DFT results

PtMo3Te8 (Pmm2) was studied in rVV10, where its unit-cell edge length a equals 3.611 angstrom, its b equals 14.13 angstrom, its lattice parameter c equals 6.324 angstrom, its ρ_calc equals 7.739 g/cm^3, its mean nearest-neighbour distance equals 2.768 angstrom and its shortest Mo nearest-neighbour distance equals 2.758 angstrom.

Within SCAN, K2WCl6 (Fm-3m) (at 1 GPa) is found to have a DOS at the Fermi level of 1.181 states/eV per atom.

LaCu2AlO4 (C2/m) was studied in SevenNet-l3i5+D3(BJ) (machine-learned potential), where its E_form equals -2.03 eV per atom.

Li2MnV3O8 (R3m) (pressurized to 8 GPa) was studied in GGA-PBE, where its largest local magnetic moment (spin contribution) equals 4.057 μ_B.

Within GGA-PBE, calcium titanium trioxide (P4mm) is found to have a ρ_calc of 3.543 g/cm^3, a mean nearest-neighbour distance of 1.963 angstrom, a unit-cell edge length a of 3.771 angstrom, a lattice parameter c of 4.481 angstrom and an average Ca-site bond length (4 nearest neighbors) of 2.367 angstrom. Measurements on CaTiO3 (Pnma) find a density of 4 g/cm³.

IrHf2TaO8 (Cmm2) was studied in TPSS (remark: doubtful: it includes the strain energy of another functional's geometry), where its E_form equals -2.66 eV per atom.

Mg3Cd3SeTe5 (P3m1) was studied in GGA-PBEsol, where its E_form equals -0.63 eV per atom.

Within LDA, platinum diantimonide (P-3m1) is found to have a density of states N(E) averaged over approximately EF ± 0.4 eV of 0.467 states/eV per atom.

rock salt lanthanum monophosphide (+2.4% biaxial strain in (001), no Poisson relaxation) was studied in RPBE, where its computed band gap equals 0.00 eV.

Within GGA-PBEsol, CdZnTi2O6 (R3) ((0001) plane strained biaxially by -0.5%) is found to have an elastic strain energy of 0.759 meV/atom and an average in-plane stress (tensile positive) of -1.902 GPa.

rock salt mercury monoxide (Fm-3m) was studied in LDA (remark: doubtful: it includes the strain energy of another functional's geometry), where its relative total energy (Pnma phase taken as zero) equals 124.3 meV/atom.

t-tellurium ((0001) plane strained biaxially by -0.8%) was studied in PBE+D3(BJ), where its min. optical phonon freq. at Γ (imag. as negative) equals 82.13 cm-1.